When MoCl5 on hydroxyl-covered monoclinic HfO2 (-111) with μ1-OH, bridging OH and H2O densities of 2.3, 2.3 and 2.3 nm⁻², respectively (molecular adsorption, coverage 0.76 nm⁻²) is calculated with r²SCAN+rVV10 (remark: not checked against measurements; partly dissociated, with a bond stretched by over 18%; a bond of the surface opens), the electronic adsorption energy ΔE_ads, exothermic negative is -3.18 eV.
We ran rev-vdW-DF2 on one Cl atom filling a monovacancy 5.2 Å beneath the Mo(111) surface (remark: this method missed its lab check on pure metals) and found that its ΔE for host + HCl(g) → host with Cl replacing one Mo + ½ H2(g) + Mo(s) is 3.86 eV.
When the etch step (*O)3SiF + HF(g) + iPrOH(g) → (*O)2SiF2 + *OH + CH3(CH(CH3)(OH))(g) (HF breaking the Si-O back bond, with iPrOH as the proton's relay) on noncrystalline SiO2 surface with 4.1 OH per 100 Å² (Si site with initial bond lengths Si-F 1.58 Å and Si-O 1.60, 1.61, 1.63 Å, breaking the 1.61 Å bond, 1.45 nm² cell) is calculated with r²SCAN+rVV10 (remark: not checked against measurements; one patch of a glass that a learned potential made; one site of one small amorphous model; the reference surface relaxed to a lower form; the surface is metastable, as it has a lower form), the co-adsorption energy of the two reactant molecules (negative if bound) is -1.39 eV, the ΔE_rxn with reactants and products at infinite separation is -1.36 eV, the E(adsorbed products) − E(separated reactants) is -2.07 eV and the desorption energy E_des of the volatile product is 0.71 eV.
We ran r²SCAN+rVV10 on a C atom (in C4H13NSi2; bonded to 3 H and Si; one of 4 alike) of reacted SiMe3(NHSiMe3) (split into C4H13NSi2 (on Ir) and 2 × CH3 (on Ir)) on pristine Ir(111) (adsorbed at an areal density of 0.98/nm²) (remark: other products may be lower) and found that its bond length d(C-H) is 1.09 Å, its bond length d(C-Si) is 1.90 Å and its height above the topmost non-hydrogen atom of the adsorbate-free surface is 4.1 Å.
When Fe on Si's site in β-Si3N4 (P63/m) is calculated with HSE06 hybrid DFT (remark: this method missed its lab check on levels), the emission bandwidth at 300 K for hole capture by a center of charge -2 is 0.63 eV.
We ran B2GP-PLYP-D3(BJ)//ωB97X-D3(BJ) on the reaction InI3(g) + e⁻ → InI2⁻(g) + I(g) (remark: not checked against measurements) and found that its thermodynamic energy threshold E_thr at 0 K is -0.70 eV.
When an isolated neutral O–Ca atom pair (energies in the center-of-mass system, collision at zero impact parameter, lowest state found) is calculated with scalar-relativistic r²SCAN (remark: not checked against measurements), the minimum internuclear distance at a collision energy of 1000 eV is 0.3544 Å and the minimum internuclear distance at a collision energy of 3000 eV is 0.2174 Å.
We ran PBEsol on r²SCAN geometries on Na substituting for Ti in amorphous TiN (averaged over sites) (remark: not checked against measurements; a learned potential made the glass; some hops differ from the host atom's; sites were chosen for an easy hop of the host's atom) and found that its solute–vacancy binding energy for an adjacent Ti vacancy (positive = attraction) is 0.13 eV and its excess activation energy of vacancy-mediated hopping over Ti's own (hop barrier difference less vacancy binding) is -1.09 eV.